Pt₆Ni₂Al (C2/m) by DFT (PBEsol) -> bulk modulus 253 GPa
CoPtCu₄ (P3̄m1), (101̄0) facet, t_film = 4.5 Å by optPBE-vdW -> E_vac − EF 4.93 eV
Ti₂TaAl₃ (Cmmm) by DFT (PBEsol) -> density of states within about 0.4 eV of the Fermi energy 0.678 states/eV per atom
Ra2YOsO6 (Fm-3m), K substituting for Ra, 1 in 8 by DFT (r2SCAN) (remark: not the ground state; doubtful) -> ΔE_sub 2.85 eV
Cu₂Ni₄Pd (Cm) by MACE-MPA-0 (machine-learned potential) -> volume 11.9 Å³/atom
VMoMn₄ (F4̄3m), Co substitutional on Mn, 1 of 16 replaced by DFT (r2SCAN) -> density of states within about 0.4 eV of the Fermi energy 1.294 states/eV per atom
NbMn₂S₆ (C2/m), freestanding sheet, 1 monolayer by rVV10 -> net magnetic moment μ 0.58 μB per atom
Ti₇Nb₃ (C2/m), (010) facet, t_film = 9.2 Å by HSEsol (remark: doubtful: it includes the strain energy of another functional's geometry) -> E_surf 2.17 J/m^2
LaPdCuSn₂ (P2₁/m), (010) facet, t_film = 13.4 Å by DFT (PBEsol) -> E_surf 1.11 J/m^2
ordered SrBiO₂Br₀.₅Cl₀.₅ (Pm) by DFT (PBEsol) -> volume 22.1 Å³/atom
ordered CaIn₀.₅Ga₀.₅N (P4mm), Y substitutional on Ca (site 1 of 2), 1 of 8 replaced by rev-vdW-DF2 (remark: doubtful) -> density of states within about 0.4 eV of the Fermi energy 0.111 states/eV per atom
ordered RbAuSe₀.₅Te₀.₅ (Amm2), (010) facet, t_film = 7.0 Å by DFT (PBEsol) (remark: doubtful: the cells may differ in a second way, such as a distortion that only some of them made, so their differences needn't come from the stated change) -> theoretical direct band gap 1.846 eV